Calculated properties

1. Mn3Co3Ni2N2 (manganese cobalt nickel nitride) (space group P4mm, tetragonal): DFT (PBEsol) magnetic moment 1.18 μ_B/atom